## cubic boron nitride, defect pair of a N-site vacancy and substitutional S on the N site, charge +1, spin 1/2, about Cs symmetry
PBEsol on HSE06 geometries results
remark: a lower, rearranged state exists
total spin population on the B atoms: 0.80 electrons
total spin population on the N atoms: 0.18 electrons
total spin population on the S atoms: 0.02 electrons